NiSi [Pnma], free-standing (010) slab, 0.17 nm thick,, 1 ML, T = 300 K, I ∥ [001]
functional: RPBE on rescaled r2SCAN geometries
remark: not checked against measurements; as cut, the layer is separate chains rather than a bonded sheet; partly reconstructed from the ideal cut
ballistic conductance per width (Fermi level shifted by -0.2 eV): 2.75 G₀/nm
ballistic conductance per width (Fermi level shifted by -0.1 eV): 2.27 G₀/nm
ballistic conductance per width (Fermi level shifted by +0.1 eV): 1.04 G₀/nm
ballistic conductance per width (Fermi level shifted by +0.2 eV): 0.832 G₀/nm